{"formula": "clean Si(100)-p(2×2) with buckled dimers", "case": "surface Si atom (bonded to 3 Si, and to C of the adsorbate; 0.5 Å below the adsorbate-free surface's top heavy atom) beside intact adsorbed Cr(CO)6, areal coverage of 0.85 per square nanometer", "xc": "r²SCAN ΔSCF on r²SCAN+rVV10 geometries", "remark": "its lab check passed, but had no case like this", "Si 2p3/2 XPS peak position on a binding-energy scale zeroed at the adsorbate-free surface's vacuum level and calibrated with one measured line [eV]": 104.31, "Si 2p3/2 binding energy shift relative to the substrate peak [eV]": 0.06, "Si 2p3/2 CLS in the initial-state approximation, relative to the substrate peak [eV]": 0.00, "Si 2p3/2 XPS shift due to final-state effects, measured from the substrate's own peak [eV]": 0.06}
{"formula": "dried amorphous SiO2, with strained, exposed Si and 1.4 free OH per nm²", "case": "Si atom (bonded to 3 C and N) of intact adsorbed SiMe3(NMe2), coverage 0.69 per nm²", "xc": "r²SCAN ΔSCF on r²SCAN+rVV10 geometries", "remark": "its lab check passed, but had no case like this; one small patch, and a learned potential made the glass; the surface is metastable, as it has a lower form", "Si 2p3/2 XPS peak position on a binding-energy scale zeroed at the adsorbate-free surface's vacuum level and calibrated with one measured line [eV]": 107.09, "Si 2p3/2 binding energy shift relative to the substrate peak [eV]": -1.72, "Si 2p3/2 CLS in the initial-state approximation, relative to the substrate peak [eV]": -1.28, "Si 2p3/2 XPS shift due to final-state effects, measured from the substrate's own peak [eV]": -0.44}